First-principles data

clean Co(0001) surface, surface Co atom (bonded to H and 9 Co; level with the adsorbate-free surface's top heavy atom; one of 2 alike) beside reacted SiH3Cl (split into ClH2Si (on Co) and H (on Co)), at a coverage of 1.19/nm² by r2SCAN on r2SCAN+rVV10 geometries (remark: other products may be lower) -> net Bader charge of the cobalt atom in the ground state 0.07 e, Bader charge on Co in the core-hole state, including the charge of the hole -0.05 e, spin magnetic moment localised on the cobalt site in the ground state (GS) 1.82 μ_B, local spin magnetic moment on Co in the core-hole state 0.47 μ_B